Within one-shot HSE06 on r2SCAN+rVV10 orbitals and geometries, a free-standing (111) film of 5 cation layers cut from polar orthorhombic (Pca21) HfO2 (polar axis c, with 4 × (O replaced by NH) on each face per 45 Å² cell) (remark: not checked against measurements; sensitive to the arrangement of H; the k-mesh can miss a band edge) is found to have an ionisation energy (polarization's positive face) of 3.60 eV, an ionisation energy (polarization's negative face) of 5.22 eV, an electron affinity (polarization's positive face) of 0.86 eV, an electron affinity (polarization's negative face) of 2.48 eV and a calculated band gap (counting any surface states) of 2.7 eV. gaseous WCl (name: tungsten monochloride) was studied in binary-encounter-Bethe (BEB) theory on Hartree-Fock orbitals with an ωB97M-V threshold (remark: not checked against measurements; its ionization threshold is unsure; Hartree-Fock's electronic state may differ from DFT's), where its total electron-impact ionization cross section at 70 eV equals 9.31 Å², its total electron-impact ionization cross section at 100 eV equals 8.77 Å², its total electron-impact ionization cross section at 200 eV equals 6.72 Å², its total electron-impact ionization cross section at 500 eV equals 3.85 Å² and its total electron-impact ionization cross section at 1000 eV equals 2.31 Å². A Ga atom (bonded to 4 O; 2.61 Å from the defect) at an O vacancy (charge 0; the missing O was bonded to 2 Ga and 1 Zn; nearest metals Zn at 1.4 Å, Ga at 1.6 Å, Ga at 2.6 Å, Ga at 3.2 Å and Zn at 3.5 Å) in a-InGaZnO4 (cooling rate 3 K/ps) was studied in r2SCAN (remark: not checked against measurements; a learned potential made the glass; with the core hole its sign may differ), where its initial-state Ga 1s binding-energy shift (relative to its element's mean in the defect-free film) equals 0.12 eV and its initial-state Ga 1s binding-energy shift (relative to the same atom without the defect) equals -0.04 eV. Within r2SCAN, interstitial H in amorphous In-Ga-Zn oxide (In:Ga:Zn = 1:4:1) (174-atom sample no. 4) (remark: a learned potential made the glass; the activation energy is too high, to judge by measurements) is found to have a long-range migration barrier from the deepest site (charge +1) of 1.58 eV. The reaction Si-O + HF → Si-F + H-O of one molecule with one Si-O bond in BSG dielectric containing four boron atoms per 15 silicon atoms (represented by Si30B8O72) (attack on the Si of an SiO4 unit at one 1.62 Å bond chosen for a low saddle point, leaving O shared by 2 Si with a bridging angle of 130°) was studied in transition-state theory on r2SCAN+rVV10 (remark: not checked against measurements; the glass is a bond-switching model; may be several orders of magnitude too high; the attacked bond doesn't fully break; no tunnelling or back reaction), where its log10 of the rate constant in s⁻¹ (once the molecule is beside the bond, 25 °C) equals -4.8 and its log10 of the rate per bond in s⁻¹ (in equilibrium with the gas at 1 bar, 25 °C) equals -4.9. a single La interstitial in H-free a-SiOC containing 9% C (cell average, taking the minimum-energy configuration from each cell) was studied in r2SCAN+rVV10 on r2SCAN geometries (remark: not checked against measurements; the glass is a bond-switching model; a charge between them is left out, as it didn't stay on the guest), where its transition level above valence band (+3/+1) equals 1.77 eV. Within r2SCAN, defect complex V_O + 2 F near the heterointerface of an amorphous Al2O3 film on amorphous InGaZnO4 (6.4 Å deep in a-InGaZnO4, measured from interface 1) (remark: one site in one model; not checked against measurements) is found to have a binding energy (positive if bound) relative to 2 free F atoms (charge 0 before and after) of 9.22 eV. Within transition-state theory on rev-vdW-DF2//r2SCAN+rVV10, tetrakis(dimethylamido)hafnium adsorbed on a full inhibitor layer of acetic acid (bound by AcOH + OH* → C2H3O2* + H2O; 5.7 per nm²), less one molecule per cell, on OH-terminated wz-CoO(0001), 5.7 bridge-bonded OH per nm², a model for cobalt's native oxide (1.40 nm² supercell, gas pressure 10 Pa) (remark: not checked against measurements; this method nearly closes the oxide's gap; with estimated vibrations) is found to have a log10 of the equilibrium fractional coverage by the intact molecule, ignoring reactions (250 °C) of -9.4. Within r2SCAN, a Zn atom (bonded to 4 O; 3.77 Å from the defect) at an O vacancy holding one H (charge +1; as H on metal; the missing O was bonded to 2 In and 1 Ga; nearest metals In at 2.1 Å, In at 2.4 Å, Zn at 2.6 Å, Ga at 2.7 Å and Zn at 3.1 Å) in amorphous indium gallium zinc oxide with an atomic ratio of In:Ga:Zn = 2:1:1 (remark: such values missed their lab check; a learned potential made the glass) is found to have a quadrupole coupling C_Q of ⁶⁷Zn of -21.9 MHz and a field-gradient asymmetry η of 0.78. Within r2SCAN-D4//ωB97X-D3(BJ), the gas-phase dissociation GeMe3(OSiMe3) → GeMe3 + OSiMe3 (remark: not checked against measurements) is found to have a bond dissociation energy at 0 K of 4.54 eV. Within r2SCAN+rVV10, the ligand transfer F* + BBr3 → Br* + BFBr2, which hands Br to a top Al atom (originally bonded to 3 O and 3 F) on fluorinated α-Al2O3(0001) with 15.3 F/nm² (surface unit cell of 1.37 nm²) is found to have a Br-Al distance at the transition state (a bond that the reaction forms) of 2.39 Å, a B-F distance at the transition state (a bond that the reaction forms) of 1.49 Å, a B-Br distance at the transition state (a bond that the reaction breaks) of 2.25 Å, a F-Al distance at the transition state (a bond that the reaction breaks) of 1.95 Å and a lower bound on the transition state's imaginary frequency of 72 cm-1. Within ωB97M-V//ωB97X-D3(BJ), the unimolecular dissociation pathway Os(OH)3⁻ → OH⁻ + Os(OH)2 in vacuum (remark: not checked against measurements; includes a large, rough spin-orbit shift; a ground state's spin is unsure) is found to have a dissociation energy at 0 K of 2.82 eV. Within harmonic transition-state theory on rev-vdW-DF2, CH3CH(CH3)OH* -> CH3CH(CH3)O* + H* on γ-TiAl(110) with Al termination (remark: this method missed its lab check on barriers) is found to have a log10 of the forward rate constant in s⁻¹ (200 °C) of 10.6, a log10 of the forward rate constant in s⁻¹ (300 °C) of 11.0, a log10 of the forward rate constant in s⁻¹ (400 °C) of 11.3, a log10 of the backward rate constant in s⁻¹ (300 °C, per site at unit coverages) of -0.1 and a log10 of the reaction probability per collision from the gas (300 °C) of 0.0. Within RPBE//rev-vdW-DF2, the fragmentation of adsorbed Mo(PF3)3 into Mo(PF3)2 and PF3 adspecies on Si-terminated t-MoSi2(112) (remark: this method puts whole depositions too far uphill) is found to have a reaction energy (each species adsorbed separately) of 0.09 eV. Within PBEsol + Boltzmann transport, O-covered OsAl(110) (CsCl structure type), 15.7 O atoms nm⁻², random deposition followed by annealing (averaged over 2 configurations, surface cell area 102 Å²) (remark: the same calculation in r2SCAN missed its lab check on pure metals; the bare face reconstructs in this cell) is found to have a diffuseness 1 - p of electron scattering (share of drift momentum lost, 0 if specular) of 0.735, an added resistivity times thickness per surface of a thick film (averaged over current directions) of 7.97 μΩ cm nm, an added resistivity times thickness per surface of a thick film (current along [001]) of 3.89 μΩ cm nm and an added resistivity times thickness per surface of a thick film (current along [1-10]) of 12.08 μΩ cm nm. solid Sn(C10H22Se2)Cl4 (C10H22Se2 has SMILES CCCC[Se]CC[Se]CCCC) (crystalline molecular solid, C2/c symmetry, primitive-cell Z = 2) was studied in PBE0-D4//rev-vdW-DF2 (remark: the same calculation in rev-vdW-DF2 missed its lab check on differences between like compounds), where its static sublimation energy (no vibrations) equals 169.3 kJ/mol, its sublimation enthalpy at 298 K equals 165.0 kJ/mol and its D4 dispersion part of the static sublimation energy equals 137.5 kJ/mol. Within HSE06, a Si dangling bond (backed by three Si) near the interface of Al2O3 on Si(001) (0.5 Å into the Si from interface 2, the lower (001) face of Si against Al2O3, total charge 0, reaction: Si• + HF → Si-F + H) (remark: one path at one site in one model; the released atom ends up bonded, not free; an end point may not be fully relaxed; more than one step, with one saddle converged; the path dips below its end; the products have a lower arrangement; not checked against measurements) is found to have a reverse barrier of 0.68 eV. Within ωB97M-V//ωB97X-D3(BJ), gaseous ReCl2⁺ (cation of: rhenium dichloride) is found to have a ground-state spin multiplicity of 5. The reaction Mg(CF3COO)* + CF3COOH(g) → Mg(CF3COO)2* + H* (on O) at a top Mg atom (originally bonded to 5 O) on bare MgO(100) (1.41 nm² cell) was studied in RPBE//r2SCAN+rVV10 (remark: not checked against measurements; a state may be metastable), where its reaction energy of the ligand's uptake equals 0.09 eV. Within HSE06 (relaxed in HSE06), N on O's site in amorphous In-Zn oxide (In:Zn = 1:3) (at an O site originally bonded to Zn at 1.95 Å, Zn at 2.00 Å, Zn at 2.03 Å, In at 2.05 Å) (remark: a learned potential made the glass; not checked against measurements, and a related check on crystals missed; one site in one model) is found to have a reaction energy of filling the O vacancy (negative if favourable) (from ½N2, charge 0 when empty and -1 when filled, Fermi level at the conduction band minimum) of 0.76 eV and a reaction energy of filling the O vacancy (negative if favourable) (from ½N2, charge +2 when empty and -1 when filled, Fermi level at the conduction band minimum) of 0.27 eV. Within B2GP-PLYP-D3(BJ)//ωB97X-D3(BJ), the gas-phase dissociative electron attachment e⁻ + Si(NH2)(OMe)2 → Si(NH2)(OMe)⁻ + OCH3 (remark: not checked against measurements) is found to have a thermochemical threshold energy at 0 K of 3.38 eV. adsorbed TiCl2 on Si/Ti-terminated Ti5Si3(0001) was studied in RPBE//rev-vdW-DF2 (remark: the same calculation in rev-vdW-DF2 missed its lab check; its magnetic state may differ from rev-vdW-DF2's; the program warned about an electronic state; some starts fell apart, so it may be short-lived), where its formation energy (against Ti(s), HCl(g) and H2(g)) equals -3.96 eV. Within LDA, wurtzite Al0.67Sc0.33N doped with 16.7% Lu on the cation sites (zero pressure, one Al24Sc16Lu8N48 SQS) (remark: the same calculation in r2SCAN+rVV10 missed its lab check) is found to have an electromechanical coupling kt² of 40.5 %. gaseous InHF2 (name: difluorohydridoindium) was studied in ωB97M-V//ωB97X-D3(BJ), where its In 5p share of the extra electron's orbital in the relaxed anion equals 39 %, its In 5s share of the extra electron's orbital in the relaxed anion equals 32 %, its H 1s share of the extra electron's orbital in the relaxed anion equals 12 %, its F 2p share of the extra electron's orbital in the relaxed anion equals 10 %, its share of the extra electron's orbital in the relaxed anion that lies outside the free atoms' occupied shells equals 7 % and its root-mean-square radius of the extra electron's orbital in the relaxed anion equals 1.9 Å. A C atom (in C2H6In; bonded to 3 H and In; one of 2 alike) of reacted InMe3 (split into C2H6FIn (with F from the slab, with no bond to the surface) and CH3 (on Si)) on 2×1-reconstructed Si(100) slab with both atoms of every dimer singly F-terminated (coverage 0.85 × 10¹⁴ cm⁻²) was studied in HSE06 ΔSCF on r2SCAN+rVV10 geometries (remark: its lab check passed, but had no case like this; other products may be lower), where its core-level C 1s binding energy (from the vacuum level of the adsorbate-free surface, calibrated to one measured line) equals 289.84 eV. a free-standing (110) film of 8 cation layers cut from cubic (fluorite, Fm-3m) CeO2 (with 2 H2O taken up on each face per 42 Å² cell) was studied in PBEsol on r2SCAN+rVV10 geometries (remark: not checked against measurements), where its energy relative to the bulk cubic (fluorite, Fm-3m) phase and free H2O at 0 K equals 122.4 meV per cation. Within transition-state theory on optB88-vdW//r2SCAN+rVV10, MoO2Cl2 adsorbed on a full inhibitor layer of hexafluoroacetylacetone (enol) (bound by Hhfac → C5HO2F6* + ½ H2; 2.6 per nm²) on clean (110) surface of molybdenum (1.54 nm² supercell, gas pressure 10 Pa) (remark: not checked against measurements; it binds more strongly between the inhibitors; with estimated vibrations) is found to have a log10 of the equilibrium fractional coverage by the intact molecule, ignoring reactions (400 °C) of -10.0. Within r2SCAN, an In atom (bonded to 6 O at 2.11 to 2.32 Å) in amorphous indium gallium zinc oxide with an atomic ratio of In:Ga:Zn = 5:1:6 (non-defective cell, melt-quench realization 4) (remark: such values missed their lab check, which had only other elements; a learned potential made the glass) is found to have a quadrupole coupling C_Q of ¹¹⁵In of -198 MHz and a field-gradient asymmetry η of 0.85. the gas-phase reaction AlMe2(NHiPr) → AlHMe2 + HN=CMe2 was studied in ωB97M-V//PBE0-D3(BJ) (remark: not checked against measurements; the saddle lies below the separated products), where its activation enthalpy at 298 K (one step) equals 134.7 kJ/mol, its Gibbs energy of activation at 298 K and 1 bar (one step) equals 139 kJ/mol, its Gibbs energy of activation at 500 K and 1 bar (one step) equals 140 kJ/mol and its Gibbs energy of activation at 700 K and 1 bar (one step) equals 141 kJ/mol. Within r2SCAN, an O atom (bonded to 1 In, 1 Ga and 2 Zn; 3.91 Å from the defect) at an O vacancy holding one H (charge +1; as H on metal; the missing O was bonded to 1 In, 1 Ga and 1 Zn; nearest metals Ga at 1.8 Å, In at 2.1 Å, Zn at 2.5 Å, Ga at 2.8 Å and Zn at 3.4 Å) in amorphous indium gallium zinc oxide with an atomic ratio of In:Ga:Zn = 1:2:1 (remark: not checked against measurements; a learned potential made the glass; without the cell's charged background, about 0.2 eV higher per unit of positive charge; with the core hole its sign may differ) is found to have an initial-state O 1s binding-energy shift (relative to its element's mean in the defect-free film) of -0.25 eV and an initial-state O 1s binding-energy shift (relative to the same atom without the defect) of 0.24 eV. Within B2GP-PLYP-D3(BJ)//ωB97X-D3(BJ), the electron-induced dipolar dissociation of gaseous SnCl3(NSi2H6) into Cl⁻ and SnCl2(NSi2H6)⁺ (remark: not checked against measurements) is found to have a thermochemical threshold energy at 0 K of 7.94 eV. The reaction H2S(g) → S(surface) + H2(g) on S-covered Al(111) at a coverage of 3.6 S atoms/nm², starting from the clean surface (surface unit cell of 0.83 nm²) was studied in RPBE//r2SCAN+rVV10 (remark: r2SCAN+rVV10 missed its lab check), where its mean reaction energy (from zero up to this coverage) equals -1.43 eV.